Computed values

Calculations on a vacancy on the Hf sublattice in HfO2 (hafnium oxide) [Pca21, orthorhombic] (charge state -3, total spin 1/2, approximate point group C1) with hybrid DFT (HSE06) (remark: this charge is never the stable one; the electron may be partly the host's own) yield a net spin on all the Hf atoms of -0.02 electrons and a net spin on all the O atoms of 1.02 electrons. Calculations on a substitutional Mg impurity at the Hf site in ordered Hf0.5Zr0.5O2 [Pc, monoclinic] (polar o-phase, (001) planes stacked Hf/Zr/Hf/Zr, q = -1, spin state S = 1/2, local symmetry ~C1) with hybrid DFT (HSE06) yield a net spin on all the Hf atoms of -0.01 electrons, a net spin on all the Mg atoms of -0.01 electrons, a net spin on all the O atoms of 1.03 electrons and a net spin on all the Zr atoms of -0.02 electrons. Calculations on a substitutional N impurity at the O site in HfSiO4 (hafnium silicate) [I41/amd, tetragonal] (spin-1 center in the +3 charge state, symmetry close to C1) with PBEsol on HSE06 geometries (remark: this charge is never the stable one; a lower, rearranged state exists) yield a net spin on all the Hf atoms of 0.03 electrons, a net spin on all the N atoms of 1.39 electrons, a net spin on all the O atoms of 0.56 electrons and a net spin on all the Si atoms of 0.03 electrons.